Computed values

Q: What does r2SCAN give for TlTaWO6 in Ima2?
A: The formation enthalpy is -2.46 eV atom⁻¹.